{"compound": "free-standing (-111) slab of monoclinic (P21/c) HfO2 with 5 cation layers", "system": "replacement of 3 O by 2 N at an areal density of 1 per 44 Å² on each face", "method": "r2SCAN+rVV10", "remark": "not checked against measurements", "effective coordination number in cation layer 1 from the surface, averaged over both faces": 5.5, "effective coordination number in cation layer 2 from the surface, averaged over both faces": 6.8, "effective coordination number in cation layer 3 from the surface, averaged over both faces": 6.7}